Simulation summary

When Ti8C5 (R-3m, No. 166) (biaxially strained by -1.2% in the (0001) plane) is calculated with PBE, the DOS within ~0.4 eV of EF is 0.506 states/eV per atom, the energy relative to the unstrained structure is 5.651 meV per atom and the mean biaxial stress (tension positive) is -5.163 GPa.
When NbMoS2Se2 (R3m, No. 160) is calculated with GFN1-xTB (tight binding) (remark: without LO-TO splitting), the highest optical phonon frequency at Γ is 357 cm-1.
When D022 TaNi3 is calculated with r²SCAN (remark: doubtful: it includes the strain energy of another functional's geometry), the ΔHf is -0.3 eV/atom.
We ran PBE+D3(BJ) on GaB3N3As (Pmm2, No. 25) and found that its atomic volume is 18 A^3/atom.
We ran revTPSS on PbSiGe2 (P-4m2, No. 115) (-3% uniaxial deformation along [110]) and found that its calculated band-gap energy is 0.0 eV.
When ScTaCd2As2 (F222, No. 22) is calculated with PET-OMAD-S (machine-learned potential), the bulk modulus B0 is 108 GPa.
We ran SevenNet-l3i5 (machine-learned potential) on K2AgSbBr6 (Fm-3m, No. 225) and found that its ΔHf is -1.1 eV/atom.
We ran r²SCAN on Ba4HfZrTi2O12 (Amm2) (-1% biaxial strain in the (100) plane) (remark: doubtful: the result may have an error that comes from the set-up or the analysis) and found that its average electron effective mass is 1.19 m₀.
We ran PBE on Ni3Au5 (P4mm, No. 99) (remark: doubtful) and found that its DOS within ~0.2 eV of EF is 0.811 states/eV per atom and its spin polarization near EF is -30.94 %.
We ran r²SCAN on tetragonal LaVO4 (I41/amd) (remark: doubtful) and found that its hole eff. mass (directional harmonic avg.) is 1.566 m₀.
When In2GaP3 (I-4m2, No. 119) (biaxially strained by -3% in the (001) plane) is calculated with PBEsol, the atomic volume is 23 A^3/atom.
We ran r2SCAN+SOC on HfWN2 (P3m1, No. 156) and found that its ΔHf is -0.7 eV/atom.
When Fe4CdB4Pb (Cmmm, No. 65) (pressure: 8 GPa) is calculated with PBE, the atomic volume is 11 A^3/atom.
We ran PBE on MnFePdNi5 (Amm2, No. 38) (biaxially strained by +1.5% in the (001) plane) and found that its net magnetization is 1.2 μB/atom.
We ran MACE-MPA-0 (machine-learned potential) on an atomically thin sheet of ordered Sn0.5Ge0.5Se (uniaxially strained by -1% along a shortest lattice vector) (remark: without LO-TO splitting) and found that its highest optical phonon frequency at Γ is 214 cm-1.
When RhCu3 (Cmmm, No. 65) is calculated with PBEsol (remark: without LO-TO splitting), the highest optical phonon frequency at Γ is 278 cm-1.
We ran r2SCAN+D3(BJ) on β-GaN and found that its average electron effective mass is 0.17 m₀. In experiments on it, the electron mass is 0.15 m_e (zincblende, band edge).
When NaCdO2 (R-3m, No. 166) is calculated with LDA, the calculated band-gap energy is 0.0 eV.
We ran PBEsol on a sheet of RuNiCl6 (-0.5% biaxial strain in its plane) and found that its calculated band-gap energy is 0.4 eV.
When ScIn2GaO6 (R3) (+2% biaxial strain in the (0001) plane, other dimensions held) is calculated with WC, the calculated Eg (direct) is 1.995 eV.
When SnGeSi2O8 (Cmm2, No. 35) (-1% uniaxial deformation along [100]) is calculated with PBE, the atomic volume is 9 A^3/atom.
When ordered W0.5Mo0.5Te2 (P-6m2, No. 187) is calculated with rev-vdW-DF2, the calculated Eg (direct) is 0.896 eV.
When ordered Sn0.25Si0.75O2 (C2, No. 5) is calculated with PBEsol, the ΔHf is -2.5 eV/atom.
When AlB5N4P2 (Amm2) is calculated with PBE+D3(BJ), the lattice parameter a is 6.694 Å, the cell length b is 2.817 Å, the unit-cell parameter c is 15.06 Å, the calculated density is 2.327 g cm⁻³ and the average nearest-neighbor distance ⟨dNN⟩ is 1.557 Å.